Computed values

ωB97M-V/SMD//B3LYP-D4 gives the first transition state in the aqueous cleavage of the Si-Si bond of Si(SiH3)2(OH)-SiH3 (a cluster model of silicon) by HF2⁻ with NH4⁺ (3 further explicit waters, etchant at 1 mol/L, its parts already together, associative path; at this point: Si-F forms) a Wiberg bond index of the Si–Si bond to the leaving group of 0.89, an intrinsic atomic orbital partial charge on the central silicon atom of 0.62 e, an IAO charge on the leaving Si of 0.26 e and a Si-F Wiberg bond order (forming bond) of 0.18.

r2SCAN+rVV10 gives Co_Mo+V_S defect complex in free-standing 2H-MoS2 single layer (remark: such values missed their lab check) an ε(0/+1) − Ev of 0.25 eV, an Ec − ε(0/+1) of 1.51 eV, a Fermi-level position of the +1/0 charge-state transition, with the vacuum level as zero of -5.91 eV, an ε(−1/0) − Ev of 1.27 eV, an Ec − ε(−1/0) of 0.50 eV and a Fermi-level position of the 0/-1 charge-state transition, with the vacuum level as zero of -4.89 eV.

r²SCAN gives an O atom (bonded to 2 In and 1 Ga at 1.85 to 2.25 Å) in amorphous InGaO_x (In/Ga = 2/1) (quenched structure 2, no defects) (remark: such values missed their lab check; a learned potential made the glass) an oxygen-17 quadrupolar coupling C_Q of -2.42 MHz and an asymmetry parameter of the nuclear quadrupole interaction of 0.84.

r²SCAN gives a Ga atom (bonded to 4 O; 3.61 Å from the defect) at an O vacancy (charge 0; the missing O was bonded to 1 Ga and 2 Zn; nearest metals Zn at 1.4 Å, Zn at 1.6 Å, Ga at 1.6 Å, Zn at 3.5 Å and Ga at 3.6 Å) in amorphous InGaZnO4 of low density (5.24 g/cm³) (remark: not checked against measurements; a learned potential made the glass; with the core hole its sign may differ) a ΔEB(Ga 1s, initial state) with respect to the pristine-film Ga average of -0.12 eV and an initial-state contribution to the Ga 1s binding energy shift, referenced to the same atom with no defect present of 0.05 eV.

a collision-limit estimate on PBE0-D3(BJ) predicts that the gas-phase reaction Ti(iPr)(OMe)3 → Ti(OMe)3 + iPr (remark: not checked against measurements) has a log₁₀ of the upper-bound high-pressure-limit rate coefficient in s⁻¹ at 200 °C of -0.4, a log₁₀ of the upper-bound high-pressure-limit rate coefficient in s⁻¹ at 300 °C of 3.4 and a log₁₀ of the upper-bound high-pressure-limit rate coefficient in s⁻¹ at 400 °C of 6.1.

HSE06 on r2SCAN geometries predicts that an O atom (bonded to 1 In, 1 Ga and 1 Zn; 3.01 Å from the defect) at an O vacancy holding one H (charge +1; as H on metal; the missing O was bonded to 2 In and 2 Zn; nearest metals Zn at 1.8 Å, Zn at 1.9 Å, In at 2.2 Å, In at 2.6 Å and Ga at 3.4 Å) in amorphous In-Ga-Zn oxide (In:Ga:Zn = 2:1:2) (remark: such values missed their lab check; a learned potential made the glass) has an oxygen-17 quadrupolar coupling C_Q of 4.90 MHz.

r²SCAN predicts that N at a vacancy trap on the Os sublattice of cubic OsAl in Pm-3m (N coordinated by 2 Al and 3 Os) has an energy quantum of the softest of the three localised nitrogen vibrations with the host held fixed of 57 meV, a N vibrational energy ħω (middle of three modes, frozen host lattice) of 67 meV and a highest vibrational mode energy ħω of N (host atoms fixed) of 101 meV.

r2SCAN-D4//ωB97X-D3(BJ) predicts that the gas-phase ion-pair formation e⁻ + TiCp2Cl → TiCp2⁺ + Cl⁻ + e⁻ (remark: not checked against measurements) has a thermochemical threshold at 0 K of 6.61 eV.

r2SCAN+rVV10 predicts that the etch step (*CH2)2(*O)SiF + HF(g) → (*CH2)(*O)SiF2 + *CH3 (HF breaking the Si-C back bond; CH2 in place of two of the site's O neighbours) on α-cristobalite SiO2(101) with 4.9 single silanols per nm² (1.63 nm² cell) (remark: not checked against measurements) has an adsorption energy E_ads prior to reaction, with negative values for exothermic adsorption of -0.69 eV and an energy change from the separated reactants to the product of -1.07 eV.

r²SCAN gives a Hf atom (bonded to 1 N at 1.96 Å and 5 O at 2.09 to 2.36 Å; bonded to the added N; 3.6 Å into the amorphous HfO2 from the electrode's outer plane) at N on O's site (2.0 Å into the amorphous HfO2 from the electrode's outer plane) in a stack of MIM capacitor with TiN(001) electrodes, amorphous HfO2 and amorphous SiO2 dielectrics and 1.7 added O per nm² (remark: one small model of the interface) a Bader partial charge q of hafnium (ground state) of 2.61 e.

r2SCAN-D4//ωB97X-D3(BJ) predicts that the gas-phase dissociative electron attachment e⁻ + (CH2SiH3)2 → SiH3CH2CH2⁻ (as loosely held pieces) + SiH3 (parent molecule: 1,4-disilabutane) (remark: not checked against measurements) has a thermochemical threshold at 0 K of 2.81 eV.

ωB97M-V without VV10//ωB97X-D3(BJ) gives gaseous BMe2(NH2) (name: aminodimethylborane) (remark: not checked against measurements) a mean static electronic polarizability ⟨α⟩ of 7.52 Å³.

r2SCAN+rVV10//rev-vdW-DF2 gives the reaction CH2CHCHC* → CHCHCHC* + H* on Si-terminated ZrSi2(021) (axes c < a < b) (remark: the same calculation in rev-vdW-DF2 missed its lab check) an energy barrier for the surface reaction from the adsorbed initial state of 1.22 eV.

rev-vdW-DF2 gives Hf(NH)* dissociation to HfN* + H* on HfN(100) (Hf/N termination) (remark: this method missed its lab check; the program warned about an electronic state; the barrier may be too low, as DFT didn't follow the whole path) an energy barrier for the surface reaction from the adsorbed initial state of 0.93 eV.

RPBE//r2SCAN+rVV10 gives the reaction HF(g) → HF(surface, split or whole) on clean (10-10) surface of GaN following HF adsorption to a coverage of 2.0 molecules/nm² (in-plane supercell area: 0.99 nm2) (remark: not checked against measurements) a cumulative average reaction energy up to this coverage, starting from zero of -2.47 eV and an incremental reaction energy, averaged from 1.0 per nm² up to this coverage of -2.67 eV.

PW6B95-D3(BJ)//ωB97X-D3(BJ) predicts that the gas-phase reaction MoF6 + N2H4 → Mo(NH2NH)F5 + HF (remark: the same calculation in ωB97M-V missed its lab check on transition metals' reaction enthalpies) has a heat of reaction ΔH at 298 K of -40.7 kJ/mol.

r²SCAN predicts that Ru diffusing by the vacancy mechanism in trigonal W2C in P-31m (occupying the W lattice site, associated with a missing W atom) (remark: this method missed its lab check) has a Q at fixed vacancy concentration of 2.60 eV.

PBE0-D3(BJ)//ωB97X-D3(BJ) gives the gas-phase dissociative ionization e⁻ + ZnEt(OiPr) → Zn(OiPr) + C2H5⁺ + 2 e⁻ (remark: not checked against measurements) a thermochemical threshold at 0 K of 10.99 eV.

ωB97M-V//ωB97X-D3(BJ) predicts that gaseous ZrCpBr2 (name: dibromo(cyclopentadienyl)zirconium) (remark: a ground state's spin is unsure; spin-contaminated) has a ΔE_relax (anion, neutral geometry → anion geometry) of -0.24 eV.

PBEsol on rescaled r2SCAN geometries gives a substrate-free layer, 1.71 nm thick, parallel to the (0001) plane of hexagonal Ru in P63/mmc (8 layers of atoms, upper face decorated with ordered fluorine adatoms (7.9 nm⁻²), J ∥ [11-20], T = 300 K) (remark: not checked against measurements) a ballistic electrical conductance per unit transverse length of 28.8 G₀/nm, a ballistic electrical conductance divided by cross-section area of 1.31 ×10¹⁵ S/m², a ballistic conductance per unit area relative to bulk of 0.894, a conductivity normalised by its bulk value at the same constant τ of 0.680 and a G_bal/G_bal,clean along the same crystal direction of 0.852.

r2SCAN on HSE06 geometries predicts that the B(Hf) defect in monoclinic HfO2 in P21/c (charge 0, spin 1/2, about C1 symmetry, nucleus: O with 3 Hf at 2.08 to 2.19 Å and 1 O at 2.19 Å, 2.19 Å from the atom with the most spin) has a ¹⁷O quadrupolar coupling constant CQ of -5.37 MHz and a net spin within the atom's Voronoi cell of 0.312 electrons.

PBE0-D3(BJ)//ωB97X-D3(BJ) predicts that the gas-phase dissociative electron attachment e⁻ + SiMeCl3 → SiCl3⁻ + CH3 (remark: not checked against measurements) has a thermochemical threshold at 0 K of 1.07 eV.

optB88-vdW//rev-vdW-DF2 gives the reaction W(N(CH3)2)2* → W(CH3NCH2)(N(CH3)2)* + H* on W(110) (remark: the same calculation in rev-vdW-DF2 missed its lab check) an energy barrier for the surface reaction from the adsorbed initial state of 1.03 eV.

r2SCAN+rVV10 predicts that atomic F adsorbed on Si(100)-(2×1), with one F on each dimer atom (surface concentration 0.85E14 cm-2) (remark: a bond of the surface opens; some Bader basins are ill defined) has a net QTAIM charge of the adsorbate of -0.88 e.

optB88-vdW//rev-vdW-DF2 predicts that the reaction Me-amd* → CH3CNCH3* + CH3N* on Al-terminated RuAl(100) (Me-amd: N,N'-dimethylacetamidinate) (remark: not checked against measurements) has a ΔE of reaction with adsorbates at infinite separation of 0.70 eV.

PBE0-D3(BJ)//ωB97X-D3(BJ) gives the dissociative attachment process e + Si(O)H2 → O + SiH2⁻ in the gas phase (remark: not checked against measurements) a thermochemical threshold at 0 K of 4.91 eV.

r2SCAN+rVV10 gives a single Ru adatom on one layer of pseudomorphic Cu on Ir(111) (remark: this method missed its lab check on metal adatoms; the adatom is metastable, as it's lower once it enters or rearranges the surface; it's partly embedded in the top layer; the added element's arrangement is assumed) an energy change on adsorbing an isolated atom on the surface (negative if bound) of -4.037 eV.

r2SCAN+rVV10//rev-vdW-DF2 gives isomerization of cyclic C(C)CCHCHCH(ads) to CCHCHCHCC(ads) over Al/Sc-terminated Al3Sc (111) (remark: the same calculation in rev-vdW-DF2 missed its lab check) an energy barrier for the surface reaction from the adsorbed initial state of 0.86 eV.

PBEsol + transition-state theory with r2SCAN vibrations predicts that Al_Zr-V_Zr pair in orthorhombic ZrAl in Cmcm (remark: the same calculation in r2SCAN missed its lab check on diffusion in compounds; its lowest form is Al vacancy plus 2 × Al on Zr's site) has a log10 Dd ∥ a (defect diffusivity in cm²/s, T = 300 °C) of -18.0.

RPA@r2SCAN on r2SCAN+rVV10 geometries gives ZrO2 in space group Pca2₁ (No. 29) ((001) film at +3% in-plane biaxial strain, single-domain switching, polar and nonpolar (spacer) layers trading places) (remark: not checked against measurements; the path passes a structure below both polar states) an activation barrier for ferroelectric switching of 8.3 meV per formula unit.

DD-r2SCAN predicts that Cu replacing B in zinc-blende BN (global-minimum configuration found for each charge state) (remark: not checked against measurements) has a lowest principal value of the elastic dipole tensor for q = -1, EF = E_VBM (positive = expansive) of 19.3 eV, an intermediate principal value of the elastic dipole tensor (positive = expansive) for charge state -1, Fermi level at the VBM of 26.7 eV and a largest principal value of the elastic dipole tensor in charge state -1 with the Fermi level at the VBM (positive for lattice expansion) of 26.7 eV.

r2SCAN ΔSCF on r2SCAN+rVV10 geometries predicts that an O atom (bonded to H and C, and to Co of the surface) of intact adsorbed EtOH on bare Co(0001) (coverage 1.19 per nm²) has an O 1s binding energy (referenced to the Fermi level, calibrated to one measured line) of 533.07 eV.